Computed values

* LiLaS2 (space group R-3m): MACE-MPA-0+D3(BJ) (machine-learned potential) shear modulus (Hill average) 23.88 GPa, Young's modulus (Hill average) 61.06 GPa, elastic constant C11 91.46 GPa, elastic constant C12 36.27 GPa, elastic constant C13 28.54 GPa, elastic constant C33 57.74 GPa
* trigonal Rb₂Sn₂AsBi (space group P3m1, #156): r²SCAN shear modulus (Hill average) 14.24 GPa, Young's modulus (Hill average) 35.65 GPa, elastic constant C11 44.72 GPa, elastic constant C12 16.67 GPa, elastic constant C13 14.18 GPa